At the transition-state theory on optB88-vdW//r2SCAN+rVV10 level, the reaction Ru(tmm)(CO)3 → RuC7H6O3* (in which its C bonds to the surface's O; Ru(tmm)(CO)3 = tricarbonyl(trimethylenemethane)ruthenium) on unpassivated a-HfO<sub>2</sub> slab without adsorbates (1.19 nm² supercell, gas pressure 10 Pa) (remark: r2SCAN+rVV10 missed its lab check on sticking probabilities; one patch of a glass that a learned potential made) shows a base-10 logarithm of the reverse rate coefficient in s⁻¹ at 250 °C of 9.5.
At the optB88-vdW//r2SCAN+rVV10 level, the reaction CH3S* + H2O → MeSH + OH* at a full inhibitor layer of methanethiol (bound by MeSH → CH3S* + ½ H2; 6.3 per nm²) on bare Ru(0001) (1.57 nm² cell) (remark: r2SCAN+rVV10 missed its lab check on layers' densities and losses) shows a reaction energy to the adsorbed products, relative to the separated reactants of 0.57 eV, a ΔE, separated reactants → separated products of 1.61 eV, a reaction energy including product desorption, relative to the separated reactants, with the surface annealed of 1.32 eV and a gaseous product desorption energy of 1.04 eV.
According to r2SCAN+rVV10, the reaction C2F3O2* + H2 → CF3COOH + H* at a full inhibitor layer of CF3COOH (bound by CF3COOH → C2O2F3* + ½ H2; 5.6 per nm²) on clean (100) surface of TiN (in-plane cell area 1.78 nm²) has a d<sub>TS</sub>(H–O) of the bond formed in the reaction of 0.99 Å, a H-H distance at the transition state, for a bond that the reaction breaks of 1.71 Å, a shorter of the two scissile oxygen–titanium bond distances at the transition state of 2.13 Å, a longer of the two scissile O–Ti bond lengths in the TS geometry of 3.68 Å, a lower bound on the magnitude of the imaginary vibrational frequency at the transition state of 256 cm^-1 and a zero-point correction to the TS energy referenced to the separated reactants of 0.18 eV.
At the transition-state theory on r2SCAN+rVV10 level, tetrakis(dimethylamido)hafnium adsorbed on a full inhibitor layer of dichlorodimethylsilane (bound by SiMe2Cl2 → SiC2H6* + 2 Cl*; 2.0 per nm²) on W(110) (clean surface) (1.48 nm² supercell, gas pressure 10 Pa) (remark: not checked against measurements; the inhibitors move aside, over an unknown barrier; with estimated vibrations) shows a log10 of the equilibrium site occupancy (fraction of sites) by the intact molecule at 250 °C, neglecting reactions of -7.8.
According to transition-state theory on ωB97M-V//r2SCAN+rVV10, the reaction CCTBA → Co2(CO)5(C6H10)* + CO (CCTBA = dicobalt hexacarbonyl tert-butylacetylene) at a full inhibitor layer of (dimethylamino)trimethylsilane (bound by SiMe3(NMe2) + H* → SiC3H9* + C2H7N; 2.8 per nm²), less one molecule per cell, on amorphous SiO<sub>2</sub> with 4.1 OH/nm² (1.45 nm² supercell, gas pressure 10 Pa) (remark: not checked against measurements; from a constrained structure, not a true saddle; its electronic state is in doubt; one patch of a glass that a learned potential made; the slab has a lower form; with estimated vibrations) has an Arrhenius activation energy of the reaction from the adsorbed state at 250 °C of 1.33 eV, a log10 of the first-order rate constant for reaction of the adsorbed species, in s⁻¹, at 250 °C of 1.8, a base-10 logarithm of the reverse rate coefficient in s⁻¹ at 250 °C of 11.0 and a log10 of the fraction of impinging molecules that react at 250 °C of -9.1.